DFT results

DFT (r2SCAN) predicts that interstitial Cr in HfZrO4 (P-1) (an ordered alloy) (remark: this charge state isn't settled) has a Bader charge on Cr for defect charge state q = 0 of 0.88 e and a Bader charge on Cr for defect charge state q = -1 of 0.82 e.